Calculated properties

Task: estimate the DFT (r2SCAN) result for As₂TlW₉ (No. 123).
Answer: average volume per atom 17.4 Å^3/atom